Calculated properties

[optB88-vdW//rev-vdW-DF2] HCHO* on I-precovered Mo(110), 6.2 I nm⁻², 1.12 nm² surface supercell (remark: the same calculation in rev-vdW-DF2 missed its lab check on clean surfaces): adsorption energy (negative if bound) = -1.41 eV, change in adsorption energy from the clean surface (positive if weaker) = 0.92 eV
[r2SCAN+rVV10//rev-vdW-DF2] CH3 adsorbed on the Si-terminated NbSi2(10-12) surface pre-covered by 5.2 I nm⁻², 1.53 nm² surface supercell (remark: the same calculation in rev-vdW-DF2 missed its lab check on clean surfaces): adsorption energy (negative if bound) = -2.48 eV, change in adsorption energy from the clean surface (positive if weaker) = 0.04 eV
[r2SCAN+rVV10//rev-vdW-DF2] BH3 adsorbed on Ru(0001) precovered with 6.9 Cl per nm², 1.02 nm² cell (remark: the same calculation in rev-vdW-DF2 missed its lab check on clean surfaces): adsorption energy (negative if bound) = -1.75 eV, change in adsorption energy from the clean surface (positive if weaker) = 1.59 eV
[r2SCAN+rVV10] N2H4 on hydroxylated β-Ga2O3(010) with 5.8 nm⁻² terminal and 5.8 nm⁻² bridging OH, molecular adsorption, coverage 0.73 nm⁻² (remark: not checked against measurements): adsorption energy (negative if bound) = -1.57 eV
[r2SCAN+rVV10] SiH2Cl2 adsorbed on AlN(10-10) carrying a single OH on every top-layer Al and a single H on every top-layer N, molecular adsorption, coverage 1.08 nm⁻² (remark: not checked against measurements; the surface is metastable, as it has a lower form): adsorption energy (negative if bound) = -0.62 eV
[optB88-vdW//rev-vdW-DF2] CO2 adsorbed on Ru/Si-terminated CsCl-type RuSi(110) precovered with 6.2 CO per nm², 0.97 nm² surface supercell (remark: the same calculation in rev-vdW-DF2 missed its lab check on clean surfaces): adsorption energy (negative if bound) = -0.28 eV, change in adsorption energy from the clean surface (positive if weaker) = -0.07 eV
[r2SCAN+rVV10//rev-vdW-DF2] RhCl(PF3)2 adsorbed on Rh(211) precovered with 4.5 Si per nm², 1.78 nm² cell (remark: the same calculation in rev-vdW-DF2 missed its lab check on clean surfaces; a bond is so stretched that an adsorbate may be little more than its pieces; it may split as it lands; the slab's lower magnetic state isn't used): adsorption energy (negative if bound) = -4.70 eV
[RPBE-D3//r2SCAN+rVV10] WF6 on fluorinated α-Al2O3(0001) with a terminal F coverage of 5.1 nm⁻² and a bridging F coverage of 5.1 nm⁻², molecular adsorption, coverage 0.73 nm⁻² (remark: not checked against measurements): adsorption energy (negative if bound) = -0.10 eV
[vdW-DF2] SiHMe3 adsorbed on θ-TaN(0001), with a full layer of NH in the places of the next N, molecular adsorption, coverage 1.12 nm⁻² (remark: not checked against measurements; an idealized termination): adsorption energy (negative if bound) = -0.41 eV
[rev-vdW-DF2//r2SCAN+rVV10] SiH2(NEt2)2 adsorbed on bare In0.5Ga0.5As(110), molecular adsorption, coverage 0.51 nm⁻² (remark: the same calculation in r2SCAN+rVV10 missed its lab check; the alloy is an ordered stand-in): adsorption energy (negative if bound) = -0.89 eV
[RPBE//rev-vdW-DF2] adsorbed AlCl3 on CoAl(110) (mixed Al/Co termination, CH2CHCH2 precoverage 3.3 nm⁻²), 0.91 nm² surface supercell (remark: the same calculation in rev-vdW-DF2 missed its lab check on clean surfaces): adsorption energy (negative if bound) = -0.64 eV
[rev-vdW-DF2] N2 adsorbed on Al/Cu-terminated θ-CuAl2(101) (remark: this method missed its lab check): adsorption energy (negative if bound) = -0.08 eV, formation energy (against NH3(g) and H2(g)) = 1.60 eV
[rev-vdW-DF2] adsorbed RuCl2(CO)3 on the Al-terminated (100) surface of RuAl at a preadsorbed Al coverage of 14.9 atoms nm⁻², 1.61 nm² surface supercell (remark: this method missed its lab check on clean surfaces; the surface itself rearranges; it may split as it lands; the layer is metastable): adsorption energy (negative if bound) = -4.17 eV
[HSE06-D3//r2SCAN+rVV10] InMe3 adsorbed on Ge(100)-(2×1), with one SH and one H on each dimer, and every SH on the same side of the row, molecular adsorption, coverage 0.78 nm⁻² (remark: not checked against measurements; at best metastable, as a reacted form is lower in r2SCAN+rVV10): adsorption energy (negative if bound) = -0.80 eV
[r2SCAN+rVV10] O3 adsorbed on H-terminated 4H-SiC(000-1), with one H on each top C atom, molecular adsorption, coverage 1.02 nm⁻² (remark: not checked against measurements; the gap nearly closes, so it's sensitive to the cell and method): adsorption energy (negative if bound) = -0.56 eV
[RPBE//rev-vdW-DF2] IrF6 adsorbed on Ir(211) precovered with 7.3 O per nm², 1.09 nm² cell (remark: the same calculation in rev-vdW-DF2 missed its lab check on clean surfaces; the layer rearranges into a higher form than its reference, and a lower one may exist): adsorption energy (negative if bound) = 0.03 eV